With LDA, we obtain for hexagonal Ti₂SiGe (space group P6̄m2, no. 187) (remark: doubtful) a DOS near EF (about ±0.2 eV) of 0.499 states/eV per atom.

With PET-OMat-S (machine-learned potential), we obtain for Mg6S4SeTe (space group P3m1) a VRH shear modulus G of 16.81 GPa, a Young's modulus (Voigt–Reuss–Hill average) of 45.12 GPa, an elastic stiffness coefficient c11 of 71.81 GPa, an elastic stiffness coefficient c12 of 38.22 GPa, an elastic stiffness coefficient c13 of 31.61 GPa and an elastic stiffness coefficient c33 of 80.89 GPa.